Simulation summary

gas-phase reaction HfI(NMe2)3 → HfI(NMe2)2 + NMe2
functional: a collision-limit estimate on r²SCAN-D4//PBE0-D3(BJ)
remark: not checked against measurements
log10 of the upper-bound first-order rate constant (s⁻¹) in the high-pressure limit at 200 °C: -21.5
log10 of the upper-bound first-order rate constant (s⁻¹) in the high-pressure limit at 300 °C: -14.2
log10 of the upper-bound first-order rate constant (s⁻¹) in the high-pressure limit at 400 °C: -9.0

gas-phase reaction InMe2(NEt2) → InMe2 + NEt2
functional: a collision-limit estimate on PBE0-D3(BJ)
remark: not checked against measurements
log10 of the upper-bound first-order rate constant (s⁻¹) in the high-pressure limit at 200 °C: -7.1
log10 of the upper-bound first-order rate constant (s⁻¹) in the high-pressure limit at 300 °C: -2.4
log10 of the upper-bound first-order rate constant (s⁻¹) in the high-pressure limit at 400 °C: 0.9

gas-phase reaction PtBr → Pt + Br
functional: a collision-limit estimate on CCSD(T)//PBE0-D3(BJ)
remark: not checked against measurements; spin-orbit coupling is treated only roughly; a ground state's spin is unsure; the program warned about an electronic state
log10 of the upper-bound first-order rate constant (s⁻¹) in the high-pressure limit at 200 °C: -12.5
log10 of the upper-bound first-order rate constant (s⁻¹) in the high-pressure limit at 300 °C: -7.8
log10 of the upper-bound first-order rate constant (s⁻¹) in the high-pressure limit at 400 °C: -4.4

the gas-phase reaction SiH3Cl → SiH3 + Cl
functional: a collision-limit estimate on ωB97M-V//PBE0-D3(BJ)
remark: not checked against measurements
log10 of the upper-bound first-order rate constant (s⁻¹) in the high-pressure limit at 200 °C: -34.0
log10 of the upper-bound first-order rate constant (s⁻¹) in the high-pressure limit at 300 °C: -25.1
log10 of the upper-bound first-order rate constant (s⁻¹) in the high-pressure limit at 400 °C: -18.9

gas-phase reaction [InMe2Cl]2 → 2 InMe2Cl
functional: a collision-limit estimate on ωB97M(2)//PBE0-D3(BJ)
remark: not checked against measurements
log10 of the upper-bound first-order rate constant (s⁻¹) in the high-pressure limit at 200 °C: 3.1
log10 of the upper-bound first-order rate constant (s⁻¹) in the high-pressure limit at 300 °C: 5.8
log10 of the upper-bound first-order rate constant (s⁻¹) in the high-pressure limit at 400 °C: 7.6

gas-phase reaction [GaI]2 → 2 GaI
functional: a collision-limit estimate on CCSD(T)//PBE0-D3(BJ)
remark: not checked against measurements
log10 of the upper-bound first-order rate constant (s⁻¹) in the high-pressure limit at 200 °C: 8.8
log10 of the upper-bound first-order rate constant (s⁻¹) in the high-pressure limit at 300 °C: 10.1
log10 of the upper-bound first-order rate constant (s⁻¹) in the high-pressure limit at 400 °C: 11.0

gas-phase reaction InH2Et → InHEt + H
functional: a collision-limit estimate on PBE0-D3(BJ)
remark: not checked against measurements
log10 of the upper-bound first-order rate constant (s⁻¹) in the high-pressure limit at 200 °C: -14.8
log10 of the upper-bound first-order rate constant (s⁻¹) in the high-pressure limit at 300 °C: -9.3
log10 of the upper-bound first-order rate constant (s⁻¹) in the high-pressure limit at 400 °C: -5.4

the gas-phase reaction Hf(NEt2)(OMe)3 → Hf(NEt2)(OMe)2 + OMe
functional: a collision-limit estimate on PBE0-D3(BJ)
remark: not checked against measurements
log10 of the upper-bound first-order rate constant (s⁻¹) in the high-pressure limit at 200 °C: -32.2
log10 of the upper-bound first-order rate constant (s⁻¹) in the high-pressure limit at 300 °C: -23.2
log10 of the upper-bound first-order rate constant (s⁻¹) in the high-pressure limit at 400 °C: -16.9

gas-phase reaction AgEt → Ag + Et
functional: a collision-limit estimate on ωB97M(2)//PBE0-D3(BJ)
remark: not checked against measurements
log10 of the upper-bound first-order rate constant (s⁻¹) in the high-pressure limit at 200 °C: -1.1
log10 of the upper-bound first-order rate constant (s⁻¹) in the high-pressure limit at 300 °C: 2.0
log10 of the upper-bound first-order rate constant (s⁻¹) in the high-pressure limit at 400 °C: 4.1

gas-phase reaction AsCl2(NHMe) → AsCl2 + NHMe
functional: a collision-limit estimate on CCSD(T)//PBE0-D3(BJ)
remark: not checked against measurements
log10 of the upper-bound first-order rate constant (s⁻¹) in the high-pressure limit at 200 °C: -11.1
log10 of the upper-bound first-order rate constant (s⁻¹) in the high-pressure limit at 300 °C: -5.9
log10 of the upper-bound first-order rate constant (s⁻¹) in the high-pressure limit at 400 °C: -2.2

gas-phase reaction BiMe2Cl → BiMe2 + Cl
functional: a collision-limit estimate on ωB97M-V//PBE0-D3(BJ)
remark: not checked against measurements
log10 of the upper-bound first-order rate constant (s⁻¹) in the high-pressure limit at 200 °C: -19.8
log10 of the upper-bound first-order rate constant (s⁻¹) in the high-pressure limit at 300 °C: -13.5
log10 of the upper-bound first-order rate constant (s⁻¹) in the high-pressure limit at 400 °C: -9.1

gas-phase reaction Y(vinyl)3 → Y(vinyl)2 + vinyl
functional: a collision-limit estimate on PBE0-D3(BJ)
remark: not checked against measurements
log10 of the upper-bound first-order rate constant (s⁻¹) in the high-pressure limit at 200 °C: -17.1
log10 of the upper-bound first-order rate constant (s⁻¹) in the high-pressure limit at 300 °C: -10.7
log10 of the upper-bound first-order rate constant (s⁻¹) in the high-pressure limit at 400 °C: -6.3

gas-phase reaction InCl2(NHMe) → InCl2 + NHMe
functional: a collision-limit estimate on r²SCAN-D4//PBE0-D3(BJ)
remark: not checked against measurements
log10 of the upper-bound first-order rate constant (s⁻¹) in the high-pressure limit at 200 °C: -6.4
log10 of the upper-bound first-order rate constant (s⁻¹) in the high-pressure limit at 300 °C: -2.0
log10 of the upper-bound first-order rate constant (s⁻¹) in the high-pressure limit at 400 °C: 1.1

gas-phase reaction SbH2(nPr) → SbH2 + nPr
functional: a collision-limit estimate on ωB97M-V//PBE0-D3(BJ)
remark: not checked against measurements
log10 of the upper-bound first-order rate constant (s⁻¹) in the high-pressure limit at 200 °C: -5.8
log10 of the upper-bound first-order rate constant (s⁻¹) in the high-pressure limit at 300 °C: -1.5
log10 of the upper-bound first-order rate constant (s⁻¹) in the high-pressure limit at 400 °C: 1.5

gas-phase reaction TiCl3(NSi2H6) → TiCl3 + NSi2H6, NSi2H6: disilylamido
functional: a collision-limit estimate on r²SCAN-D4//PBE0-D3(BJ)
remark: not checked against measurements
log10 of the upper-bound first-order rate constant (s⁻¹) in the high-pressure limit at 200 °C: -21.0
log10 of the upper-bound first-order rate constant (s⁻¹) in the high-pressure limit at 300 °C: -14.0
log10 of the upper-bound first-order rate constant (s⁻¹) in the high-pressure limit at 400 °C: -9.0

gas-phase reaction Zn(NMe2)(OH) → Zn(OH) + NMe2
functional: a collision-limit estimate on ωB97M(2)//PBE0-D3(BJ)
remark: not checked against measurements
log10 of the upper-bound first-order rate constant (s⁻¹) in the high-pressure limit at 200 °C: -13.3
log10 of the upper-bound first-order rate constant (s⁻¹) in the high-pressure limit at 300 °C: -7.8
log10 of the upper-bound first-order rate constant (s⁻¹) in the high-pressure limit at 400 °C: -3.9

gas-phase reaction AlH2F → AlHF + H
functional: a collision-limit estimate on PBE0-D3(BJ)
remark: not checked against measurements
log10 of the upper-bound first-order rate constant (s⁻¹) in the high-pressure limit at 200 °C: -19.9
log10 of the upper-bound first-order rate constant (s⁻¹) in the high-pressure limit at 300 °C: -13.4
log10 of the upper-bound first-order rate constant (s⁻¹) in the high-pressure limit at 400 °C: -8.9

gas-phase reaction AsMe2(nPr) → AsMe2 + nPr
functional: a collision-limit estimate on ωB97M-V//PBE0-D3(BJ)
remark: not checked against measurements
log10 of the upper-bound first-order rate constant (s⁻¹) in the high-pressure limit at 200 °C: -8.9
log10 of the upper-bound first-order rate constant (s⁻¹) in the high-pressure limit at 300 °C: -3.9
log10 of the upper-bound first-order rate constant (s⁻¹) in the high-pressure limit at 400 °C: -0.4

gas-phase reaction SiCl3(OtBu) → SiCl2(OtBu) + Cl
functional: a collision-limit estimate on r²SCAN-D4//PBE0-D3(BJ)
remark: not checked against measurements
log10 of the upper-bound first-order rate constant (s⁻¹) in the high-pressure limit at 200 °C: -32.7
log10 of the upper-bound first-order rate constant (s⁻¹) in the high-pressure limit at 300 °C: -24.0
log10 of the upper-bound first-order rate constant (s⁻¹) in the high-pressure limit at 400 °C: -17.8

the gas-phase reaction SnH3(NMe2) → SnH2(NMe2) + H
functional: a collision-limit estimate on ωB97M-V//PBE0-D3(BJ)
remark: not checked against measurements
log10 of the upper-bound first-order rate constant (s⁻¹) in the high-pressure limit at 200 °C: -16.1
log10 of the upper-bound first-order rate constant (s⁻¹) in the high-pressure limit at 300 °C: -10.4
log10 of the upper-bound first-order rate constant (s⁻¹) in the high-pressure limit at 400 °C: -6.3

gas-phase reaction Sr(iPrCp)2 → Sr(iPrCp) + iPrCp
functional: a collision-limit estimate on ωB97M(2)//PBE0-D3(BJ)
remark: not checked against measurements
log10 of the upper-bound first-order rate constant (s⁻¹) in the high-pressure limit at 200 °C: -20.2
log10 of the upper-bound first-order rate constant (s⁻¹) in the high-pressure limit at 300 °C: -13.0
log10 of the upper-bound first-order rate constant (s⁻¹) in the high-pressure limit at 400 °C: -8.0

the gas-phase reaction AsH2(NEtMe) → AsH2 + NEtMe
functional: a collision-limit estimate on r²SCAN-D4//PBE0-D3(BJ)
remark: not checked against measurements
log10 of the upper-bound first-order rate constant (s⁻¹) in the high-pressure limit at 200 °C: -2.6
log10 of the upper-bound first-order rate constant (s⁻¹) in the high-pressure limit at 300 °C: 1.1
log10 of the upper-bound first-order rate constant (s⁻¹) in the high-pressure limit at 400 °C: 3.7

the gas-phase reaction TaEtCl4 → TaCl4 + Et
functional: a collision-limit estimate on CCSD(T)//PBE0-D3(BJ)
remark: not checked against measurements
log10 of the upper-bound first-order rate constant (s⁻¹) in the high-pressure limit at 200 °C: -4.1
log10 of the upper-bound first-order rate constant (s⁻¹) in the high-pressure limit at 300 °C: 0.1
log10 of the upper-bound first-order rate constant (s⁻¹) in the high-pressure limit at 400 °C: 3.0

gas-phase reaction SnMe3(acac) → SnMe2(acac) + Me, acac: acetylacetonato
functional: a collision-limit estimate on ωB97M-V//PBE0-D3(BJ)
remark: not checked against measurements
log10 of the upper-bound first-order rate constant (s⁻¹) in the high-pressure limit at 200 °C: -12.6
log10 of the upper-bound first-order rate constant (s⁻¹) in the high-pressure limit at 300 °C: -7.2
log10 of the upper-bound first-order rate constant (s⁻¹) in the high-pressure limit at 400 °C: -3.4

gas-phase reaction ZnEtCl → ZnEt + Cl
functional: a collision-limit estimate on ωB97M-V//PBE0-D3(BJ)
remark: not checked against measurements
log10 of the upper-bound first-order rate constant (s⁻¹) in the high-pressure limit at 200 °C: -33.2
log10 of the upper-bound first-order rate constant (s⁻¹) in the high-pressure limit at 300 °C: -24.4
log10 of the upper-bound first-order rate constant (s⁻¹) in the high-pressure limit at 400 °C: -18.3

gas-phase reaction GaMe(OMe)2 → Ga(OMe)2 + Me
functional: a collision-limit estimate on r²SCAN-D4//PBE0-D3(BJ)
remark: not checked against measurements
log10 of the upper-bound first-order rate constant (s⁻¹) in the high-pressure limit at 200 °C: -13.9
log10 of the upper-bound first-order rate constant (s⁻¹) in the high-pressure limit at 300 °C: -8.3
log10 of the upper-bound first-order rate constant (s⁻¹) in the high-pressure limit at 400 °C: -4.4

gas-phase reaction CoCp(C2Me2)(CO) → CoCp(C2Me2) + CO, C2Me2: 2-butyne
functional: a collision-limit estimate on ωB97M-V//PBE0-D3(BJ)
remark: not checked against measurements; unsure, as CCSD(T) disagrees; a ground state's spin is unsure; at the collision or kT/h limit
log10 of the upper-bound first-order rate constant (s⁻¹) in the high-pressure limit at 300 °C: 13.1
log10 of the upper-bound first-order rate constant (s⁻¹) in the high-pressure limit at 400 °C: 13.1

gas-phase reaction YCp3(NH3) → YCp3 + NH3
functional: a collision-limit estimate on r²SCAN-D4//PBE0-D3(BJ)
remark: not checked against measurements
log10 of the upper-bound first-order rate constant (s⁻¹) in the high-pressure limit at 200 °C: 8.5
log10 of the upper-bound first-order rate constant (s⁻¹) in the high-pressure limit at 300 °C: 9.9
log10 of the upper-bound first-order rate constant (s⁻¹) in the high-pressure limit at 400 °C: 10.9

gas-phase reaction HfCl3(NEtMe) → HfCl2(NEtMe) + Cl
functional: a collision-limit estimate on CCSD(T)//PBE0-D3(BJ)
remark: not checked against measurements
log10 of the upper-bound first-order rate constant (s⁻¹) in the high-pressure limit at 200 °C: -39.7
log10 of the upper-bound first-order rate constant (s⁻¹) in the high-pressure limit at 300 °C: -29.8
log10 of the upper-bound first-order rate constant (s⁻¹) in the high-pressure limit at 400 °C: -22.9

gas-phase reaction GaH2(CF3) → GaH2 + CF3
functional: a collision-limit estimate on ωB97M(2)//PBE0-D3(BJ)
remark: not checked against measurements
log10 of the upper-bound first-order rate constant (s⁻¹) in the high-pressure limit at 200 °C: -16.9
log10 of the upper-bound first-order rate constant (s⁻¹) in the high-pressure limit at 300 °C: -10.9
log10 of the upper-bound first-order rate constant (s⁻¹) in the high-pressure limit at 400 °C: -6.7

gas-phase reaction Hf(NMe2)3(Me-amd) → Hf(NMe2)2(Me-amd) + NMe2, Me-amd: N,N'-dimethylacetamidinato
functional: a collision-limit estimate on PBE0-D3(BJ)
remark: not checked against measurements
log10 of the upper-bound first-order rate constant (s⁻¹) in the high-pressure limit at 200 °C: -20.2
log10 of the upper-bound first-order rate constant (s⁻¹) in the high-pressure limit at 300 °C: -13.2
log10 of the upper-bound first-order rate constant (s⁻¹) in the high-pressure limit at 400 °C: -8.2

gas-phase reaction WCl5(OMe) → WCl5 + OMe
functional: a collision-limit estimate on r²SCAN-D4//PBE0-D3(BJ)
remark: not checked against measurements; spin-orbit coupling is treated only roughly
log10 of the upper-bound first-order rate constant (s⁻¹) in the high-pressure limit at 200 °C: -12.0
log10 of the upper-bound first-order rate constant (s⁻¹) in the high-pressure limit at 300 °C: -6.7
log10 of the upper-bound first-order rate constant (s⁻¹) in the high-pressure limit at 400 °C: -3.0